DFT results

Hartree-Fock run on barium titanium oxide (BaTiO3) in #20 finished: calculated largest gap near E_F = 12.38 eV, calculated HOMO-LUMO energy gap ΔE_HL = 12.38 eV [lab value: BaTiO3 (tetragonal perovskite): band gap 3.2 eV (approximate value)]
PBE0 run on anatase TiO2 in I41/amd, under -1% of biaxial strain in the (001) plane finished: calculated largest gap near E_F = 4.559 eV, calculated HOMO-LUMO energy gap ΔE_HL = 4.559 eV [lab value: unstrained TiO2 (anatase, I41/amd): band gap 3.2 eV (bulk value)]